First-principles data

When Li4GeCO6 (space group C2, #5) (under an applied pressure of 16 GPa) is calculated with mBJ, the mean electron mass is 2.07 electron masses.
When La5AlO9 (space group P3m1) is calculated with PBE, the mean electron mass is 0.89 electron masses.
We ran PBEsol on ordered GaP0.4As0.6 (space group R3m, #160) (-1.5% (0001) biaxial strain) and found that its mean electron mass is 0.07 electron masses.
When Sr2PbTiO6 (space group I4/m, #87) is calculated with PBEsol, the mean electron mass is 0.39 electron masses.
We ran mBJ on CdAlGaS4 (space group I-4) (-3% biaxial strain in the (110) plane, other dimensions held) and found that its mean electron mass is 0.33 electron masses.
We ran PBEsol on ordered Hf0.5Ti0.5SnO4 (space group P3m1, #156) and found that its mean electron mass is 5.42 electron masses.
When SnWO5 (space group Cc, #9) (-3% uniaxial deformation along [010]) is calculated with TPSS (remark: doubtful), the mean electron mass is 1.35 electron masses.
When ordered In0.5GaAl0.5S3 (space group R3, #146) is calculated with PBEsol, the mean electron mass is 0.11 electron masses.
We ran rev-vdW-DF2 on ordered W0.5Mo0.5Te2 (space group P-3m1, #164) and found that its mean electron mass is 0.49 electron masses.
We ran PBEsol on ScGaO3 (space group P63/mmc) and found that its mean electron mass is 0.37 electron masses.
When YScB2S6 (space group R-3, #148) is calculated with r²SCAN, the mean electron mass is 1.00 electron masses.
We ran AM05 on lead orthostannate (space group P4_2/mbc, #135) (under an applied pressure of 4 GPa) and found that its mean electron mass is 0.28 electron masses.